Computed values

| Formula | Symmetry | Method | Calculated VBM–CBM gap [eV] |
|---|---|---|---|
| TaNbPt8 | Cmmm | r²SCAN | 0.0 |